DFT results

Task: estimate the PBE+D3 result for a neutral H vacancy in H2CdO2 (P-3m1) (30-atom cell, from the pure elements) (remark: doubtful: it includes the strain energy of another functional's geometry).
Answer: defect formation enthalpy ΔHf 2.92 eV